We ran DD-RSH-CAM with spin-orbit coupling on orthorhombic As2 Be1 Ge1 (space group Pna2₁) and found that its theoretical band gap is 1.03 eV.
We ran r²SCAN on trigonal N9 Ti12 Zn8 (space group P3̄) and found that its density is 5.89 g/cm³, its energy above competing phases is 74 meV/atom, its cohesive energy is 5.06 eV/atom and its states at Fermi level is 0.42 per eV per atom.